* amorphous In-Ga-Zn oxide (In:Ga:Zn = 3:1:1), In atom (neighbours O at 2.08, 2.10, 2.11, 2.16, 2.29 and 2.58 Å; nearest metal Zn at 2.92 Å; 4.84 Å from the defect) at an O vacancy (charge +1; the missing O was bonded to 3 In; nearest metals In at 1.9 Å, In at 2.1 Å, In at 2.7 Å, Zn at 3.2 Å and In at 3.6 Å): LAK on r2SCAN geometries (remark: not checked against measurements; a learned potential made the glass; the isotropic part lacks core polarization; this form is never the stable one in HSE06) isotropic ¹¹⁵In HFCC 31.0 MHz, ¹¹⁵In HFCC (smallest-magnitude principal component) 28.9 MHz, ¹¹⁵In hyperfine coupling tensor principal component (intermediate in magnitude) 29.1 MHz, ¹¹⁵In A-tensor principal value (largest by absolute value) 35.1 MHz